{"formula": "orthorhombic (Pca2_1) Hf0.5Zr0.5O2(001) ferroelectric capacitor with W(110) electrodes at zero bias", "case": "8 cation planes thick, ordered alloy, bcc W strained to fit the film, abrupt single-domain model, polarization counted from cubic fluorite, with Mo in place of all the outermost cations and 1 O added for each outermost cation at its top interface", "xc": "TASK on r2SCAN+rVV10 geometries", "remark": "not checked against measurements; sensitive to spin; such voltages were far off in lab checks, mostly with the wrong sign", "built-in potential at zero displacement field (top minus bottom electron barrier) [V]": 0.47}
{"formula": "decomposition of adsorbed SiH3Cl to adsorbed SiH3 and adsorbed Cl on silicon-terminated Mo3Si(110) with 8.9 preadsorbed silicon atoms per square nanometer", "case": "surface cell area 1.35 nm²", "xc": "optB88-vdW//rev-vdW-DF2", "remark": "the same calculation in rev-vdW-DF2 missed its lab check on clean surfaces' barriers; it binds differently on the clean surface", "difference in gas-referenced transition-state energy between the covered and clean surfaces (covered − clean) [eV]": 1.26}
{"formula": "grain-boundary B in fcc Cu (Σ13 symmetric tilt, plane (320), axis [001])", "case": "interstitial impurity, 4.34 impurity atoms per nm²", "xc": "r2SCAN + Landauer transport", "remark": "this method missed its lab check on pure metals' clean boundaries; may not be converged", "additional specific resistance due to the solute [fΩ m²]": 0.206, "specific resistance (resistance × area) [fΩ m²]": 0.324, "average probability of electron reflection [%]": 27.4, "G/A (Landauer) [×10¹⁵ S/m²]": 0.8458}
{"formula": "1L SnGeSSe (SnS-type, top Ge/Se, bottom Sn/S)", "case": "relaxed from a polar initial structure", "xc": "PBEsol", "remark": "not checked against measurements", "VBM energy with the top-side vacuum level set to zero [eV]": -4.622, "vacuum-aligned CBM (top-side vacuum reference) [eV]": -3.633}